Fe3CuSb4Te4 (Pm) was studied in HISS (remark: not the ground state; doubtful), where its volume equals 29.6 Å^3/atom.

the scandium zirconium silicide ScZrSi (P4/nmm) was studied in vdW-DF-C09, where its density of states within about 0.4 eV of the Fermi energy equals 0.797 states/eV per atom.

intermetallic CaCuSn (100) (P4/nmm) (t<sub>film</sub> = 8.9 Å) was studied in HSE06 hybrid DFT, where its density of states within about 0.2 eV of the Fermi energy equals 0.546 states/eV per atom.

Within DFT (PBEsol), BaSrGe (F-43m) is found to have a volume of 39.2 Å^3/atom.

Within SevenNet-0 (machine-learned potential), MgZr<sub>3</sub>Ir<sub>2</sub>NiAlGa (Pm) is found to have a shear sound speed (polycrystalline) of 1.487 km/s and an elastic Debye temperature θ<sub>D</sub> of 193.5 K.

intermetallic FeAuZn (101) (P4/nmm) (t<sub>film</sub> = 11.3 Å) was studied in HSE06 hybrid DFT, where its work function φ equals 4.18 eV.

Within r2SCAN meta-GGA, intermetallic Co<sub>2</sub>Pd<sub>5</sub>AuNi<sub>6</sub> (C2) is found to have a magnetic moment of 0.73 μB/atom.

Within DFT (PBEsol), ordered Ga<sub>0.4</sub>Al<sub>0.6</sub>N (Imm2) is found to have a formation energy per atom of -1.15 eV per atom.

Within DFT-LDA, a (001) film of Rh3Ni4 (about 12 Å thick ({100} on the underlying cubic axes), with Ir for the outermost Rh) (remark: doubtful) is found to have a work function φ of 5.96 eV.

A neutral Ti vacancy (next to 6 Si, 2 Ti and 4 W) in W2TiMoSi4 (Pmm2) (32-atom cell) was studied in r2SCAN+SOC, where its density of states within about 0.4 eV of the Fermi energy equals 0.425 states/eV per atom.

Within r2SCAN-L, C15 TiCo<sub>2</sub> (Fd-3m) is found to have a density of states within about 0.4 eV of the Fermi energy of 1.407 states/eV per atom.

Within DFT (PBEsol), vanadium-site manganese (Mn<sub>V</sub>) in SrVO<sub>2</sub>H (P4/mmm) (1 in every 8 substituted) (remark: doubtful) is found to have a substitutional energy of 0.71 eV.

As<sub>7</sub>P<sub>5</sub>Te<sub>12</sub> (Cm) was studied in rVV10, where its formation energy per atom equals 0.10 eV per atom.

Within HISS, cobalt-site palladium (Pd<sub>Co</sub>) in CoSn<sub>2</sub> (cobalt distannide) (I4/mcm) (1 in every 8 substituted) is found to have a density of states within about 0.4 eV of the Fermi energy of 0.317 states/eV per atom.

Within MS2, the (110) surface of Te (Pm-3m) (8.9 Å film) is found to have a work function φ of 4.91 eV. In experiments on Te (phase not stated), the work function is 4.95 eV (listed as electronic, not thermal, work function).

Within r2SCAN meta-GGA, ordered InAs<sub>0.5</sub>Sb<sub>0.5</sub> (110) (I-42d) (t<sub>film</sub> = 11.2 Å) is found to have an IP of 4.91 eV.

Within r2SCAN meta-GGA, silicon-site lead (Pb<sub>Si</sub>) (5-fold site) in magnesium silicide Mg<sub>5</sub>Si<sub>3</sub> (I4/mcm) (x_Pb = 4.17%) is found to have a density of states within about 0.4 eV of the Fermi energy of 0.308 states/eV per atom.

Within OFR2, the neutral platinum vacancy (V<sub>Pt</sub>) in intermetallic CoPt<sub>2</sub>Al<sub>4</sub> (R-3m) (28-atom simulation cell) is found to have a density of states within about 0.4 eV of the Fermi energy of 0.273 states/eV per atom.

Within r2SCAN+D3(BJ)-ATM, Au substituting for Hg (site 2 of 3) in Hg3Zn3Se2Te4 (Pmm2) (1 in 6) is found to have a calculated HOMO-LUMO energy gap ΔE<sub>HL</sub> of 0.000 eV.

the cesium ytterbium chloride Cs<sub>2</sub>YbCl<sub>4</sub> (I4/mmm) was studied in HISS, where its calculated maximum gap around the Fermi energy equals 3.466 eV and its calculated HOMO-LUMO energy gap ΔE<sub>HL</sub> equals 3.466 eV.

intermetallic Ag<sub>4</sub>InBi (F-43m) was studied in N12, where its calculated HOMO-LUMO energy gap ΔE<sub>HL</sub> equals 0.000 eV.

Mg substituting for Zn in ZrAgZn2 (Fm-3m) (1 in 16) was studied in HSE06 hybrid DFT, where its substitutional energy equals 0.42 eV.

The (11-20) surface of NaLiBe2As2 (P-3m1) (7.6 Å film) was studied in HSE06 hybrid DFT, where its conduction band minimum below the vacuum level equals 2.90 eV.

Within r2SCAN meta-GGA, intermetallic La<sub>9</sub>Co<sub>2</sub>Sn<sub>3</sub> (P-3m1) is found to have an a-axis length of 7.383 Å and a c of 9.052 Å.

Within optB86b-vdW, titanium-site gold (Au<sub>Ti</sub>) in geikielite (magnesium metatitanate) (1 in every 14 substituted) is found to have a total magnetization of the cell of 0.999 Bohr magnetons and a highest spin magnetic moment among all atomic sites of 0.382 Bohr magnetons.

Cd substituting for In (site 1 of 5) in In7GaAs7Sb (Cm) (1 in 14) was studied in MACE-MPA-0 (machine-learned potential), where its substitutional energy equals 0.05 eV.

Within r2SCAN meta-GGA, gallium-site aluminum (Al<sub>Ga</sub>) (14-fold site) in intermetallic MnCo<sub>4</sub>Ga<sub>3</sub> (R-3m) (1 in every 12 substituted) (remark: doubtful: the average over energy may be far from the value at the Fermi level itself, and can even change the other way) is found to have a spin polarization near the Fermi level of 17.12 %.

Neutral antisite cobalt on the antimony sublattice (Co<sub>Sb</sub>) in cobalt nickel indium antimonide CoNiInSb (Pmma) (32-atom supercell, elemental reference states) was studied in DFT (PBEsol), where its E<sub>form</sub> equals 2.82 eV.

Germanium-site gallium (Ga<sub>Ge</sub>) (site 5 of 8) in Sn<sub>3</sub>Ge<sub>8</sub>Si<sub>3</sub> (Cm) (1 in every 16 substituted) was studied in BEEF-vdW, where its density of states within about 0.4 eV of the Fermi energy equals 0.134 states/eV per atom.

Within optB88-vdW, a sheet of Hf<sub>4</sub>SSe<sub>6</sub>Te (Cm) (number of layers: 2) (remark: doubtful) is found to have an IP of 5.48 eV.

intermetallic Mn<sub>2</sub>Fe<sub>3</sub> (C2/m) was studied in DFT (PBEsol), where its calculated band gap equals 0.00 eV.

Within PET-OMat-S (machine-learned potential), Sn substituting for In (site 1 of 7) in In7As2Sb5 (P1) (1 in 14) is found to have a substitutional energy of 0.29 eV.